Calculated properties

At the HISS level, BaTiAs2 [P63/mmc, no. 194] shows a density of states within about 0.2 eV of the Fermi level of 0.129 states/eV per atom.
According to PET-OMAD-S (machine-learned potential), Ta3MoN4 [P-6m2, no. 187] (remark: without LO-TO splitting) has a highest zone-center phonon of 590 cm⁻¹.
At the DFT (PBEsol) level, Sr2HfS4 [I4/mmm] shows an elastic Debye temperature of 300.9 K.
According to HSEsol, TiPt4Al3 [P4/mmm, no. 123] has a calculated band gap of 0.00 eV.